HfZr2TaN4 (space group P3m1) by GGA-PBEsol → heat of formation -1.7 eV/atom
K2SnH6 (space group Fm-3m) by mBEEF → computed minimum direct band gap 2.305 eV
ordered InP₀.₅As₀.₅ (space group P3m1), (0001) biaxial strain, ε = -1.2% by r²SCAN → lattice constant a 4.188 Å, c-axis lattice parameter 14.02 Å, density 5.233 g/cm³, average nearest-neighbor distance ⟨dNN⟩ 2.576 Å, minimum distance from P to its nearest neighbors 2.561 Å, d_max from P to its first coordination shell 2.566 Å
RbMoSeO₆ (space group P312) by r²SCAN-L → volume per atom 16 Å³/atom
FeSi2 (space group Fm-3m), +1.2% biaxial strain in the (001) plane by WC (remark: without LO-TO splitting) → highest Γ-point phonon frequency 321 cm^-1
TaTiW₈ (space group P1̄) by PET-MAD-S 1.6 (machine-learned potential) → lowest Γ-point phonon frequency excluding acoustic modes (imaginary reported as negative) 119.1 cm^-1
ordered SnSe₀.₅S₁.₅ (space group R3̄m), (0001) biaxial strain, ε = -1.2% by r²SCAN → strain component in the direction normal to (0001) 0.508 %
CdAl₄As₄Se (space group R3m) by PET-OMat-S (machine-learned potential) (remark: without LO-TO splitting) → highest Γ-point phonon frequency 378 cm^-1
LaRhGe (space group P6̄m2) by HSE → density of states within about 0.2 eV of the Fermi energy 0.682 states/eV per atom, avg. Fermi velocity vF 4.726 10⁵ m/s
SbCrO3 (space group R3c) by r²SCAN → max. atomic spin moment ms 2.786 μ_B
Sn13C (space group I-4m2) by r²SCAN → density of states within about 0.4 eV of the Fermi energy 0.182 states/eV per atom
NbAl₂C₂ (space group R3̄m) by HSE → heat of formation -0.2 eV/atom
BaMgAl₃ (space group I4̄m2), uniaxial strain ∥ [100]: +1% by HSE → lowest Γ-point phonon frequency excluding acoustic modes (imaginary reported as negative) 109.8 cm^-1
HgZnTe2 (space group I-42d) by LDA (remark: without LO-TO splitting) → highest Γ-point phonon frequency 193 cm^-1
ordered ZnS₀.₂₅Se₀.₇₅ (space group P4̄3m), at a pressure of 2 GPa by TASK → computed band gap Eg 3.1 eV
Pb3SnSeTe3 (space group P4/mmm), +3% biaxial strain in the (001) plane by GGA-PBEsol → lowest Γ-point phonon frequency excluding acoustic modes (imaginary reported as negative) -58.29 cm^-1